Simulation summary

BaLaSn (I4/mmm, no. 139) by r2SCAN meta-GGA -> calculated band gap Eg 0.0 eV
Sc4PdAg (F-43m, no. 216) by r2SCAN meta-GGA -> volume per atom 21 Å³/atom
MnCo2Pt8 (C2/m, no. 12) by r2SCAN meta-GGA -> d ln μ/d ln V of the magnetic moment μ 0.38, K 224 GPa
KLiTeI6 (P312, no. 149) by HSE06 hybrid DFT -> calculated lowest direct bandgap 2.50 eV, calculated Eg^SOC 2.01 eV, calculated smallest direct gap including spin–orbit coupling (SOC) 2.03 eV
CaZn2Al3 (P6/mmm, no. 191) by r2SCAN meta-GGA -> CIELAB lightness L* 85, redness (a*) 4, CIE 1976 b* coordinate -2, C*ab 5
Zr3Ir2CuZnAl2 (Amm2, no. 38) by r2SCAN meta-GGA -> spectral width of the hyperbolic regime 0.00 eV, mean interband ε″ (800–2500 nm) 35
olivine-type MgMnGeO4 by r2SCAN+U -> E above hull 4 meV atom⁻¹, crystallographic density Dx 4.40 g cm⁻³
Gd3Cu2Ge4 (C2/m, no. 12), 155Gd Mössbauer spectroscopy by r2SCAN meta-GGA -> average Mössbauer isomer shift (IS) referenced to a source in a matrix of SmPd3 0.59 mm/s
Ti3RuPd2 (P4/mmm, no. 123) by r2SCAN meta-GGA -> d ln μ/d ln V of the magnetic moment μ 1.84, K 175 GPa
Na2InVCl6 (P1, no. 1) by HSE06 hybrid DFT -> calculated lowest direct bandgap 1.90 eV
RbK2Au3Sb2 (R-3m, no. 166) by r2SCAN+rVV10 -> dNN(Au–Sb) 2.68 Å, K–K nearest-neighbor distance 3.43 Å, dNN(Rb–Sb) 3.93 Å
SrMg2InGa (I4mm) by r2SCAN meta-GGA -> imaginary part of the interband dielectric function at 3 eV 14, imaginary part of the interband dielectric function at 5 eV 3.6
YPtP (P63/mmc) by r2SCAN meta-GGA -> 4d-projected electron count per Y site in the occupied bands 2.0, Y 4d-band center vs. EF (occupied states) -3.28 eV, 5d-projected electron count per Pt site in the occupied bands 8.9, Pt 5d-band center vs. EF (occupied states) -4.08 eV, 3p-projected electron count per P site in the occupied bands 3.8, P 3p-band center vs. EF (occupied states) -4.22 eV
V2CoNi5 (Pbam, no. 55) by r2SCAN meta-GGA -> formation enthalpy -0.1 eV/atom
Ti5NbAl6 (Immm) by r2SCAN meta-GGA -> mean Bader charge on titanium atoms 0.82 e, mean Bader charge on niobium atoms -0.31 e, mean Bader charge on aluminum atoms -0.63 e
La3MnFeS7 (P63, no. 173) by r2SCAN meta-GGA -> stiffness matrix element C11 109 GPa, stiffness matrix element C12 38.4 GPa, stiffness matrix element C13 46.9 GPa, stiffness matrix element C33 70.0 GPa, stiffness matrix element C44 32.8 GPa
YCuSnTeSe2 (Cmcm, no. 63) by r2SCAN+rVV10 -> electric field gradient Vzz at Y 1.61 ×10²¹ V/m², EFG asymmetry parameter η at the Y site 0.39, electric field gradient Vzz at Cu 2.34 ×10²¹ V/m², EFG asymmetry parameter η at the Cu site 0.63, absolute value of the nuclear quadrupole coupling constant of copper 12.5 MHz, max. NQR freq. (Cu) 6.64 MHz
Y2Te2Se (Ibam, no. 72) by HSE06 hybrid DFT -> calculated lowest direct bandgap 0.77 eV, calculated Eg^SOC 0.31 eV, calculated smallest direct gap including spin–orbit coupling (SOC) 0.76 eV
stannic iodate (P-1, no. 2) by r2SCAN+rVV10 -> in-plane electron effective mass 1.2 m_e, electron DOS effective mass 1.5 m_e, effective density of states in the conduction band at 300 K 4.8e+19 per cm³, energy of the next conduction band above the lowest one 0.71 eV, hole eff. mass 2.4 m_e, intralayer hole effective mass 2.9 m_e
C5H4CdN10 (P-1, no. 2) by r2SCAN+rVV10 shifted to the HSE06 gap -> refractive index n for 589 nm light polarised nearly normal to the b–c plane 1.62, refractive index at 589 nm at 19° to the c axis 1.80, n (λ = 589 nm, E at 34° to b) 2.34
CrMnFeAl (R3m, no. 160) by r2SCAN meta-GGA -> d ln μ/d ln V of the magnetic moment μ 1.48, K 103 GPa
BaRuAs (P4/nmm, no. 129) by r2SCAN+rVV10 -> intensity reflection coefficient at 450 nm 38 %, intensity reflection coefficient at 550 nm 32 %, intensity reflection coefficient at 633 nm 41 %, intensity reflection coefficient at 650 nm 43 %
CaIrGaSn (C2/m, no. 12) by r2SCAN meta-GGA -> 5s-projected electron count per Sn site in the occupied bands 1.5, Sn 5s-band center vs. EF (occupied states) -7.73 eV, 5p-projected electron count per Sn site in the occupied bands 2.9, Sn 5p-band center vs. EF (occupied states) -3.34 eV
YAu2Bi (Fm-3m, no. 225) by r2SCAN meta-GGA -> imaginary part of the interband dielectric function at 3 eV 6.2, imaginary part of the interband dielectric function at 5 eV 9.1
Na3NpV2S6 (C2/m, no. 12) by r2SCAN meta-GGA -> local magnetic moment on Np 3.12 Bohr magnetons, local magnetic moment on V 2.03 Bohr magnetons
LiSrNpO5 (C2/c, no. 15) by r2SCAN shifted to the HSE06 gap with spin–orbit coupling -> direct-transition absorption onset at α = 1 × 10⁴ cm⁻¹ 2.93 eV, calculated absorption onset relative to the band gap 0.14 eV, direct-transition absorption onset at α = 10 × 10⁴ cm⁻¹ 3.85 eV, linear absorption coefficient (direct transitions, 589 nm) 0.00 per μm, theoretical maximum power conversion efficiency of a 0.5 μm thick solar cell from direct absorption 5.4 %
BaHgS2 (Pmc21, no. 26) by r2SCAN+rVV10 -> pressure derivative of the band gap 0.1 meV/GPa, calculated volume deformation potential of the band gap aV 0.00 eV, calculated volume deformation potential of the minimum direct band gap 0.04 eV, K 42.3 GPa
HgZnSe2 (R3m, no. 160) by r2SCAN+rVV10 -> dNN(Zn–Se) 2.43 Å, dNN(Hg–Se) 2.62 Å
C8H8Ag2N6O11Zn (P-1, no. 2) by r2SCAN+rVV10 shifted to the HSE06 gap -> direct-transition absorption onset at α = 1 × 10⁴ cm⁻¹ 4.10 eV, calculated absorption onset relative to the band gap 0.30 eV, direct-transition absorption onset at α = 10 × 10⁴ cm⁻¹ 5.25 eV, linear absorption coefficient (direct transitions, 589 nm) 0.00 per μm, theoretical maximum power conversion efficiency of a 0.5 μm thick solar cell from direct absorption 0.0 %
Sr2Ga3Al5 (Ibam, no. 72) by r2SCAN meta-GGA -> volume per atom 21 Å³/atom
triberyllium diphosphide (P42/nmc, no. 137) by HSE06 hybrid DFT -> calculated band gap Eg 1.4 eV
Lu2CdSe4 (Fd-3m, no. 227) by r2SCAN+rVV10 -> E above hull 0.0 meV atom⁻¹, cohesive energy (E_coh) 4.75 eV/atom, crystallographic density Dx 6.80 g cm⁻³; vs measured: density = 6.7 g/cm³ (spinel)